Simulation summary

formula, system, method, remark, result
the reaction MoO2(NH2)Br2* → MoO2(NH)Br2* + H* on Mo/N-terminated β-Mo2N(001), -, optB88-vdW//rev-vdW-DF2, this method puts whole depositions too far uphill, reaction energy (each species adsorbed separately) 0.48 eV
clean (0001) surface of ruthenium, "reaction RuCpEt(CO)2 → C9H9O2Ru* + H* (by C-H scission; RuCpEt(CO)2 = dicarbonyl(cyclopentadienyl)(ethyl)ruthenium) at a full inhibitor layer of (dimethylamino)trimethylsilane (bound by SiMe3(NMe2) → SiC5H14N* + ½ H2; 1.9 per nm²), 1.57 nm² supercell", rev-vdW-DF2//r²SCAN+rVV10, "not checked against measurements; the inhibitors move aside, over an unknown barrier", reaction energy (from the separated reactants to the adsorbed products) -0.36 eV
clean rhodium (111) surface, "reaction MoO2Cl2 → MoO2Cl* + Cl* (dissociative adsorption), 0.99 nm² surface cell", RPBE//r²SCAN+rVV10, not checked against measurements; its electronic state is in doubt; r2SCAN+rVV10's magnetism here may be an artefact, "reaction energy (from the separated reactants to the product) -0.80 eV; reaction energy (from the separated reactants to the product, at the best site found) -0.95 eV"
reaction vtms* → Si(CH3)2(CHCH2)* + CH3* on Cu(111), "vtms: vinyltrimethylsilane, SiC5H12", RPBE//rev-vdW-DF2, not checked against measurements, reaction energy (each species adsorbed separately) 0.72 eV
"Si(100)-(2×1) with two H per dimer, one on each dimer atom", "reaction aniline → NHPh* + H* (by N-H scission, opening one of the surface's Si-Si bonds), 1.18 nm² supercell", ωB97M-V//r²SCAN+rVV10, not checked against measurements, reaction energy (from the separated reactants to the adsorbed products) -0.77 eV
cleavage of SiH2SiH2* into 2 SiH2* on Si-terminated MoSi2(112) in its tetragonal phase, -, optB88-vdW//rev-vdW-DF2, not checked against measurements, reaction energy (each species adsorbed separately) -0.04 eV
amorphous Ta2O5 with 4.7 OH per nm², "reaction O-H* + Ru(tmm)(CO)3 → O-Ru(CO)3(tmm·H)* (Ru(tmm)(CO)3 = tricarbonyl(trimethylenemethane)ruthenium) at a full inhibitor layer of trimethoxy(propyl)silane (bound by Si(nPr)(OMe)3 + H* → SiC5H13O2* + CH4O; 1.6 per nm²), 1.27 nm² cell", HSE06-D3(BJ)//r²SCAN+rVV10, not checked against measurements; one patch of a glass that a learned potential made; the slab has a lower form, reaction energy (from the separated reactants to the adsorbed products) -0.63 eV
a-SiO2 (4.1 OH/nm²), "reaction [C2F3O2]* + Mo(CO)6 → [C2F3O2]Mo(CO)5* + CO at a full inhibitor layer of CF3COOH (bound by CF3COOH + OH* → C2O2F3* + H2O; 3.4 per nm²), less one molecule per cell,, 1.45 nm² supercell", optB88-vdW//r²SCAN+rVV10, not checked against measurements; one patch of a glass that a learned potential made; the separated products may be too high; the slab has a lower form, reaction energy (from the separated reactants to the separated products) 0.67 eV
"hydroxylated monoclinic ZrO2(-111), with 4.5 bridging OH per nm²", "reaction O-H* + MoCl5 → O-MoCl4* + HCl at a full inhibitor layer of aniline (bound by aniline + OH* → C6H6N* + H2O; 2.3 per nm²), 1.33 nm² cell", rev-vdW-DF2//r²SCAN+rVV10, not checked against measurements; the separated products may be too high, reaction energy (from the separated reactants to the separated products) -0.50 eV
AlH(CH3)* dissociation to Al(CH3)* + H* on the Al3Sc(111) surface exposing both Al and Sc, -, RPBE//rev-vdW-DF2, this method puts whole depositions too far uphill, reaction energy (each species adsorbed separately) -0.08 eV
CH3C(O)2CHC(CH3)O* → acac* + O* on the Mo(111) surface, acac: acetylacetonate, r²SCAN+rVV10//rev-vdW-DF2, not checked against measurements, reaction energy (each species adsorbed separately) -0.72 eV
TiCl4* → TiCl3* + Cl* step on the Al-terminated γ-TiAl(110) slab, -, rev-vdW-DF2, this method puts whole depositions too far uphill, reaction energy (each species adsorbed separately) 0.47 eV